## bare cubic TaN(100), distorted, N atom (in C12H30N4W; bonded to 2 C and W) of reacted W(NtBu)2(NMe2)2 (split into C10H24N3W (on N and Ta) and C2H6N (on Ta)), coverage 0.65 per nm²
RPBE ΔSCF on r²SCAN+rVV10 geometries results
remark: its lab check passed, but had no case like this; the thin slab distorts; the surface is metastable, as it has a lower form; the slab is probably too thin, so it may be 0.4 eV off; other products may be lower; the hole is probably overscreened in this small cell
N 1s binding energy (referenced to the Fermi level, calibrated to one measured line): 398.82 eV
N 1s chemical shift referenced to the substrate's own N 1s line: 0.37 eV

## amorphous Hf2Si2O5N2, reaction Si-N + HCl → Si-Cl + H-N of one molecule with one Si-N bond, at one 1.72 Å bond picked as typical, with the attacked Si bonded to 2 O and 2 N, and the leaving N to 3 Si at angles of 109° and 128° to the bond
rev-vdW-DF2 on r²SCAN+rVV10 geometries results
remark: barely checked against measurements; a learned potential made the glass; other bonds change too; probably about 0.2 eV too low, to judge by coupled cluster on molecules; the search is unsure in glasses with a metal; includes the molecule's move from another atom, where it may react more easily; the attacked bond doesn't fully break
reaction barrier measured from the molecule's most stable state beside the bond: 0.17 eV

## the aqueous oxidation of the Si-Si bond of SiF3-SiH2BH3⁻ (a cluster model of boron-doped silicon) by HO2⁻, 3 further explicit waters, etchant at 1 mol/L, multistep oxidation
ωB97M-V/C-PCM//B3LYP-D4 results
remark: this method missed its lab check; continuum solvation is poor at so high a charge
Gibbs free energy of activation ΔG‡ at 25 °C for the greatest climb from the reactants or any previously reached minimum: 38.6 kJ mol⁻¹
decadic logarithm of the Eyring–Polanyi rate per bond in s⁻¹ at 25 °C with etchant at 1 mol dm⁻³: 6.0

## a-GaZnO (Ga:Zn = 1:2), O atom (bonded to 1 Ga and 3 Zn; 2.59 Å from the defect) at interstitial H (charge +1; as a hydroxyl; nearest metals Zn at 2.3 Å, Zn at 2.4 Å, Ga at 2.6 Å, Zn at 2.7 Å and Zn at 3.1 Å)
r2SCAN results
remark: such values missed their lab check; a learned potential made the glass; includes a lasting rearrangement of the glass; the sign means little, as η is near 1
C_Q (e²qQ/h) of ¹⁷O: 2.61 MHz
asymmetry parameter η of the electric field gradient tensor: 0.92

## Sb_5 cluster supported on bare rutile TiO2(110), no reaction with the surface
r²SCAN+rVV10 results
remark: this method missed its lab check; depends on the slab's thickness
flat-lying to heaped or upright conversion energy: -0.68 eV

## layered hexagonal (held flat) ZnO with Be on 8.33% of the cation sites, clamped to the wurtzite phase's (0001) plane at +3% biaxial strain, one quasi-random Zn44Be4O48 cell
HSE06 on r²SCAN+rVV10 geometries results
remark: not checked against measurements
film energy relative to the wurtzite-type film: 155.3 meV per formula unit

## O-covered Ir(111) at a coverage of 5.2 O atoms/nm², starting from the clean surface, removal of one surface atom as Ir(g), 0.76 nm² surface cell
r²SCAN+rVV10 results
remark: not checked against measurements; an upper bound
E_removal (easiest site found, any ligands from the surface): 8.67 eV

## Si2 Ta1 [#180], freestanding 1.2-nm-thick (10-10)-oriented thin film, 17-layer slab, Si-terminated on both sides, outermost Si–Si interlayer spacing 0.66 Å before relaxation
r2SCAN results
remark: this method missed its lab check on elements' work functions
work function: 4.51 eV

## one adsorbed iron atom at a step with a triangular microfacet (B type) on the (111) surface of silver
RPBE results
remark: the same calculation in r2SCAN+rVV10 missed its lab check on barriers
migration barrier on the upper terrace, by hopping: 0.059 eV
Ed for hopping along the lower side of the step edge: 0.324 eV
E_hop for descent over the step (from the upper edge): 0.413 eV
ESB for a descending hop (descent transition state relative to terrace transition state): 0.352 eV
exchange barrier for interlayer transport down the step, measured from the upper-edge site: 0.072 eV
Ehrlich–Schwöbel barrier via atomic exchange (saddle-point energy at the step minus that on the terrace): 0.011 eV

## NiSi [Pnma], I trapped at a vacancy of Ni, I next to 5 Ni and 4 Si, one Si atom moved from its own site to a site of Ni
r2SCAN results
remark: not checked against measurements; the lowest interstitial has a host atom off its site, which may take a high barrier to reach; the small cell strains the interstitial, raising its energy
binding energy of interstitial iodine to the vacancy excluding ZPE (positive for attraction): 2.21 eV
binding energy Eb between the vacancy and the I interstitial (zero-point vibrations included, positive if binding is favourable): 2.21 eV

## reaction Ru(acac)3* → Ru(CH3C(O)CC(CH3)O)(acac)2* + H* on Al-terminated RuAl(100) precovered with 2.5 CH3 per nm², 1.61 nm² cell, acac: acetylacetonate
harmonic transition-state theory on r²SCAN+rVV10//rev-vdW-DF2 results
remark: the same calculation in rev-vdW-DF2 missed its lab check on clean surfaces' barriers; any barrier to entering the layer is left out; may be too fast, as any rise to the separated fragments isn't counted
log10 of the probability of reaction per impinging gas molecule at 300 °C, provided the layer does not block it: 0.0

## gas-phase protolysis Mo((CH3)3CN)2(N(CH3)2)2 + N2H4 → Mo((CH3)3CN)2(N(CH3)2)(NH2NH) + HN(CH3)2
transition-state theory with Eckart tunneling on r²SCAN-D4//ωB97X-D3(BJ) results
remark: the same calculation in ωB97M-V missed its lab check on rates
log10 of the high-pressure-limit rate constant (cm³ molecule⁻¹ s⁻¹) at 100 °C: -20.8
log10 of the high-pressure-limit rate constant (cm³ molecule⁻¹ s⁻¹) at 200 °C: -19.8
log10 of the high-pressure-limit rate constant (cm³ molecule⁻¹ s⁻¹) at 300 °C: -19.1
log10 of the high-pressure-limit rate constant (cm³ molecule⁻¹ s⁻¹) at 400 °C: -18.5